With r²SCAN, we obtain for Y2ScAlO (P4/mmm) an unscreened free-electron (Drude) plasma energy of 3.68 eV, a lowest bulk plasmon energy of 9.06 eV, a −ε′/ε″ (633 nm) of 0.02, a solar absorptance of an opaque sample of 46 %, a visible light transmittance of a 10 nm film of 22 % and a width of the hyperbolic region of 0.00 eV.

Calculations on YRh2Sn (Fm-3m) with r²SCAN yield an unscreened free-electron (Drude) plasma energy of 4.34 eV, a lowest bulk plasmon energy of 13.64 eV, a solar absorptance of an opaque sample of 49 %, a visible light transmittance of a 10 nm film of 35 % and a ⟨ε2^inter⟩ (800–2500 nm) of 17.

With r²SCAN, we obtain for Er3Ni6Ga2 (Im-3m) an unscreened free-electron (Drude) plasma energy of 2.26 eV, a lowest bulk plasmon energy of 14.72 eV, a −ε′/ε″ (633 nm) of 0.52, a solar absorptance of an opaque sample of 38 %, a visible light transmittance of a 10 nm film of 21 % and a ⟨ε2^inter⟩ (800–2500 nm) of 47.

Calculations on CaNi3AgB (P6/mmm) with r²SCAN yield an unscreened free-electron (Drude) plasma energy of 3.84 eV, a lowest of the three principal unscreened plasma energies of 2.81 eV, a lowest bulk plasmon energy of 8.49 eV, a −ε′/ε″ (633 nm) of 0.07, a solar absorptance of an opaque sample of 40 % and a visible light transmittance of a 10 nm film of 25 %.

Calculations on SrCo4Ge6 (I-42m) with r²SCAN yield an unscreened free-electron (Drude) plasma energy of 2.50 eV, a lowest of the three principal unscreened plasma energies of 1.49 eV, a lowest bulk plasmon energy of 17.11 eV, a solar absorptance of an opaque sample of 50 %, a visible light transmittance of a 10 nm film of 16 % and a width of the hyperbolic region of 0.00 eV.

With r²SCAN, we obtain for TiV2B (Cmcm) an unscreened free-electron (Drude) plasma energy of 2.75 eV, a lowest of the three principal unscreened plasma energies of 2.35 eV, a lowest bulk plasmon energy of 20.86 eV, a solar absorptance of an opaque sample of 42 %, a visible light transmittance of a 10 nm film of 19 % and a width of the hyperbolic region of 0.00 eV.

With r²SCAN, we obtain for MgPdIn5 (P4/mmm) an unscreened free-electron (Drude) plasma energy of 7.03 eV, a lowest of the three principal unscreened plasma energies of 6.70 eV, a lowest bulk plasmon energy of 11.61 eV, a −ε′/ε″ (633 nm) of 1.5, a solar absorptance of an opaque sample of 17 % and a visible light transmittance of a 10 nm film of 17 %.

With r²SCAN, we obtain for RhZnIn (Cmcm) an unscreened free-electron (Drude) plasma energy of 5.57 eV, a lowest of the three principal unscreened plasma energies of 3.82 eV, a lowest bulk plasmon energy of 13.46 eV, a −ε′/ε″ (633 nm) of 0.35, a solar absorptance of an opaque sample of 41 % and a visible light transmittance of a 10 nm film of 46 %.